{"formula": "ScCo3Al4", "sg": "Im-3m", "xc": "DFT-PBEsol", "density of states within about 0.4 eV of the Fermi level [states/eV per atom]": 0.903, "spin polarisation near the Fermi level [%]": 1.62, "shear modulus (Hill average) [GPa]": 50.45, "Young's modulus (Hill average) [GPa]": 135.2, "highest zone-centre vibration of the computed cell [cm⁻¹]": 491.5, "largest spin moment on one atom [μB]": 0.212}
{"formula": "rutile IrO2", "xc": "SCAN+rVV10", "density of states within about 0.4 eV of the Fermi level [states/eV per atom]": 0.457}
{"formula": "ordered MgAuAl0.75Ga0.25", "sg": "P-43m", "xc": "rev-vdW-DF2", "density of states within about 0.4 eV of the Fermi level [states/eV per atom]": 0.384}
{"formula": "Ti6AlIn2N3", "sg": "C2/m", "xc": "DFT-r2SCAN", "density of states within about 0.4 eV of the Fermi level [states/eV per atom]": 0.510, "highest zone-centre vibration of the computed cell [cm⁻¹]": 602.0, "energy of mixing from Ti2InN and Ti2AlN in the R-3m structure [meV/atom]": 5.405}
{"formula": "LiCuZn2", "sg": "Immm", "xc": "DFT-PBEsol", "density of states within about 0.4 eV of the Fermi level [states/eV per atom]": 0.260, "shear modulus (Hill average) [GPa]": 37.49, "Young's modulus (Hill average) [GPa]": 98.62, "highest zone-centre vibration of the computed cell [cm⁻¹]": 425.8, "Poisson's ratio (Hill average)": 0.315, "longitudinal speed of sound in a polycrystal [km/s]": 4.572}
{"formula": "LiCa4P3N6", "sg": "Im-3m", "xc": "SCAN", "density of states within about 0.4 eV of the Fermi level [states/eV per atom]": 0.326}
{"formula": "CuPd2Sn", "sg": "P4/mmm", "xc": "vdW-DF-cx", "density of states within about 0.4 eV of the Fermi level [states/eV per atom]": 0.397}
{"formula": "AgGeSiAsP2", "sg": "P1", "xc": "DFT-PBEsol", "density of states within about 0.4 eV of the Fermi level [states/eV per atom]": 0.181, "shear modulus (Hill average) [GPa]": 27.98, "Young's modulus (Hill average) [GPa]": 74.92, "highest zone-centre vibration of the computed cell [cm⁻¹]": 477.8, "energy of mixing from AgGeSiP3 and AgGeSiAs3 in the Cm structure [meV/atom]": 4.809, "Poisson's ratio (Hill average)": 0.339}
{"formula": "AlInGa4P2Sb4", "sg": "Cm", "xc": "DFT-PBEsol", "density of states within about 0.4 eV of the Fermi level [states/eV per atom]": 0.081, "shear modulus (Hill average) [GPa]": 29.56, "Young's modulus (Hill average) [GPa]": 75.34, "highest zone-centre vibration of the computed cell [cm⁻¹]": 340.2, "energy of mixing from InGa2PSb2 and AlGa2PSb2 in the P3m1 structure [meV/atom]": 0.588, "Poisson's ratio (Hill average)": 0.274}
{"formula": "ordered Mo0.5W1.5Nb", "sg": "P4/mmm", "xc": "HISS+SOC", "density of states within about 0.4 eV of the Fermi level [states/eV per atom]": 0.401}
{"formula": "Ti3C2P", "sg": "P6_3/mmc", "xc": "DFT (LDA)", "density of states within about 0.4 eV of the Fermi level [states/eV per atom]": 0.395}
{"formula": "Co2CuSn", "sg": "P4/mmm", "xc": "DFT-r2SCAN", "remark": "doubtful: it relaxed to a cell whose proportions differ from the given one's by over 8%", "density of states within about 0.4 eV of the Fermi level [states/eV per atom]": 0.630, "spin polarisation near the Fermi level [%]": -44.93, "highest zone-centre vibration of the computed cell [cm⁻¹]": 260.9, "largest spin moment on one atom [μB]": 1.655}
{"formula": "SnSi4Ge2C", "sg": "Pm", "xc": "DFT-r2SCAN", "density of states within about 0.4 eV of the Fermi level [states/eV per atom]": 0.123, "highest zone-centre vibration of the computed cell [cm⁻¹]": 747.2, "energy of mixing from SnSi6C and SnGe6C in the Pm structure [meV/atom]": -5.665}
{"formula": "Hf2ZrIr6Pt3", "sg": "C2/m", "case": "-0.75% isotropic strain within the (001) plane", "xc": "DFT-r2SCAN", "density of states within about 0.4 eV of the Fermi level [states/eV per atom]": 0.461, "energy relative to the unstrained cell [meV/atom]": 3.499, "mean in-plane stress, positive in tension [GPa]": -4.906}
{"formula": "CoAl2", "sg": "Fm-3m", "xc": "revTPSS", "density of states within about 0.4 eV of the Fermi level [states/eV per atom]": 0.596}
{"formula": "Pt3Pd6Tl2Cd", "sg": "C2/m", "xc": "WC", "density of states within about 0.4 eV of the Fermi level [states/eV per atom]": 0.839}
{"formula": "W2ZnO4", "sg": "Fd-3m", "case": "-2.25% isotropic strain within the (111) plane", "xc": "vdW-DF3-opt2", "density of states within about 0.4 eV of the Fermi level [states/eV per atom]": 0.423}
{"formula": "ordered BaCa4Zn0.5Cd0.5", "sg": "I4/mmm", "xc": "DFT-HSE06", "density of states within about 0.4 eV of the Fermi level [states/eV per atom]": 0.897, "highest zone-centre vibration of the computed cell [cm⁻¹]": 169.8, "energy of mixing from BaCa4Zn and BaCa4Cd in the P4/mmm structure [meV/atom]": 2.015}
{"formula": "Pd6Au2Mg3Cd", "sg": "I4mm", "xc": "rev-vdW-DF2", "density of states within about 0.4 eV of the Fermi level [states/eV per atom]": 0.298}
{"formula": "CaRh2Sn2", "sg": "Fmmm", "xc": "DFT (LDA)", "density of states within about 0.4 eV of the Fermi level [states/eV per atom]": 0.463}
{"formula": "SrLa2CSn", "sg": "P4/mmm", "xc": "vdW-DF-C09", "density of states within about 0.4 eV of the Fermi level [states/eV per atom]": 0.370}
{"formula": "Nb5VCN5", "sg": "P3m1", "xc": "r2SCAN+rVV10", "density of states within about 0.4 eV of the Fermi level [states/eV per atom]": 0.305}
{"formula": "YCo2SiAs", "sg": "Fmm2", "xc": "DFT-HSE06", "density of states within about 0.4 eV of the Fermi level [states/eV per atom]": 0.245, "spin polarisation near the Fermi level [%]": -4.77, "largest spin moment on one atom [μB]": 1.518}
{"formula": "B2 RuAl", "sg": "Pm-3m", "xc": "WC", "density of states within about 0.4 eV of the Fermi level [states/eV per atom]": 0.771}
{"formula": "La3Y3InGa2Ge3", "sg": "C2", "case": "+1.5% isotropic strain within the (001) plane", "xc": "HISS", "density of states within about 0.4 eV of the Fermi level [states/eV per atom]": 0.555, "energy relative to the unstrained cell [meV/atom]": 5.497, "mean in-plane stress, positive in tension [GPa]": 2.165}
{"formula": "Ta3NbW2Mo2", "sg": "I4mm", "xc": "DFT (LDA)", "density of states within about 0.4 eV of the Fermi level [states/eV per atom]": 0.724}
{"formula": "YNb3Al8", "sg": "R3m", "xc": "r2SCAN+SOC", "density of states within about 0.4 eV of the Fermi level [states/eV per atom]": 0.435}
{"formula": "ordered Nb2Mo0.5W0.5CN2", "sg": "Cm", "xc": "DFT-r2SCAN", "density of states within about 0.4 eV of the Fermi level [states/eV per atom]": 0.177, "highest zone-centre vibration of the computed cell [cm⁻¹]": 664.1, "energy of mixing from Nb2WCN2 and Nb2MoCN2 in the Amm2 structure [meV/atom]": -0.833}
{"formula": "Ta2NbV3Mn6", "sg": "Cmmm", "case": "+3% biaxial strain in the (010) plane, other dimensions held", "xc": "DFT-HSE06", "density of states within about 0.4 eV of the Fermi level [states/eV per atom]": 0.207, "energy relative to the unstrained cell [meV/atom]": 39.65, "mean in-plane stress, positive in tension [GPa]": 15.50}
{"formula": "Ta3AlC2 MAX phase", "case": "under uniaxial strain of +1.5% in the [0001] direction, other dimensions fixed", "xc": "DFT (LDA)", "density of states within about 0.4 eV of the Fermi level [states/eV per atom]": 0.195}
{"formula": "Y6C3Se2S", "sg": "C2/m", "case": "+0.5% isotropic strain within the (001) plane", "xc": "DFT-PBEsol", "density of states within about 0.4 eV of the Fermi level [states/eV per atom]": 0.155, "energy relative to the unstrained cell [meV/atom]": 0.658, "mean in-plane stress, positive in tension [GPa]": 1.110}
{"formula": "Zr6Ga2FeN3", "sg": "C2/m", "xc": "r2SCAN+rVV10", "density of states within about 0.4 eV of the Fermi level [states/eV per atom]": 0.379, "spin polarisation near the Fermi level [%]": 11.45, "largest spin moment on one atom [μB]": 2.788}